Simulation summary

PET-OMat-S (machine-learned potential) run on Mg14SnSb (Amm2), -0.8% biaxial strain in the (001) plane finished: strain energy Es = 0.673 meV/atom, average in-plane stress (tensile positive) = -0.568 GPa
DFT (LDA) run on CdZnSSe (P3m1), +3.6% [0001] uniaxial strain (remark: without LO-TO splitting) finished: highest-frequency Γ mode without LO–TO splitting = 269 cm-1
DFT (PBEsol) run on BaTa3O6 (R3m) finished: density of states N(E) averaged over approximately EF ± 0.2 eV = 0.307 states/eV per atom
DFT (r2SCAN) run on BaSrZr2O6 (P4/mmm) finished: V/N = 15 Å³/atom
DFT (PBEsol) run on HfZrSi2 (Cmmm) finished: density of states N(E) averaged over approximately EF ± 0.2 eV = 0.473 states/eV per atom
rSCAN run on Zr3TiO6S2 (Pm) (remark: doubtful) finished: effective mass of electrons = 2.88 m0
DFT (r2SCAN) run on BaSrTi2O6 (P4/mmm) (remark: doubtful: it includes the strain energy of another functional's geometry) finished: formation energy per atom = -3.4 eV per atom
PET-MAD-S 1.6 (machine-learned potential) run on HfN (F-43m), +2.4% biaxial strain in the (001) plane, other dimensions held finished: strain energy Es = 21.44 meV/atom, average in-plane stress (tensile positive) = 9.248 GPa